We ran r2SCAN+U+rVV10 on KTl2TiBr6 [P-1] and found that its electrons per atom (filled shells, K 3p) is 6.0, its band centre from the valence band top (filled shells, K 3p) is -13.11 eV, its electrons per atom (filled shells, Tl 6s) is 2.0, its band centre from the valence band top (filled shells, Tl 6s) is -4.23 eV, its electrons per atom (filled shells, Tl 6p) is 0.8 and its electrons per atom (filled shells, Ti 3d) is 2.4.
When Ba4Cu [Cmce] is calculated with r2SCAN+rVV10, the magnetisation is 0.025 T.
When CeAm2P3 [Immm] is calculated with HSE06, the calculated band gap is 0.00 eV.
We ran r2SCAN shifted to the HSE06 gap on BaTeO3 [P21/c] and found that its refractive index at 589 nm (at 12° from a) is 1.83, its refractive index at 589 nm (along b) is 1.92 and its refractive index at 589 nm (at 25° from c) is 1.96.
We ran r2SCAN on Na3Ag5Cl8 [R-3m] and found that its field gradient Vzz (Na) is -0.033 ×10²¹ V/m², its field gradient's asymmetry (Na) is 0.83, its quadrupole coupling size (Na) is 0.083 MHz and its highest NQR line (Na) is 0.046 MHz.
When ScPtZn2 [Fm-3m] is calculated with r2SCAN, the states at Fermi level with spin-orbit coupling is 0.32 per eV per atom and the cohesive energy with spin-orbit coupling is 3.74 eV/atom.
When NiB2O4 [C2/c] is calculated with r2SCAN+U, the elastic constant (C44) is 168 GPa, the elastic constant (C55) is 115 GPa, the elastic constant (C66) is 104 GPa, the elastic constant (C15) is -9.3 GPa, the elastic constant (C25) is -21.8 GPa and the elastic constant (C35) is -45.7 GPa.
We ran r2SCAN on Ba2InAl4Ge3 [P-4m2] and found that its reflectance (450 nm) is 57 %, its reflectance (550 nm) is 57 %, its reflectance (633 nm) is 56 % and its reflectance (650 nm) is 56 %.
We ran r2SCAN+rVV10 on La3As2Se [P-3m1] and found that its unscreened plasma energy of free electrons is 3.56 eV, its least unscreened plasma energy over polarisations is 3.28 eV, its lowest plasmon is 1.20 eV, its width of clear window above plasmon is 0.54 eV, its sunlight absorbed by an opaque piece is 64 % and its daylight through a 10 nm film is 52 %.
When ZnIn14Ga [Cmmm] is calculated with r2SCAN, the reflectance (450 nm) is 91 %, the reflectance (550 nm) is 90 %, the reflectance (633 nm) is 90 % and the reflectance (650 nm) is 90 %.
We ran r2SCAN on Y2CoPtAl4 [Amm2] and found that its reflectance (450 nm) is 52 %, its reflectance (550 nm) is 54 %, its reflectance (633 nm) is 54 % and its reflectance (650 nm) is 55 %.
We ran r2SCAN+U+rVV10 on KCuVCl6 [C2] and found that its energy above hull is 22 meV/atom and its density is 2.65 g/cm³.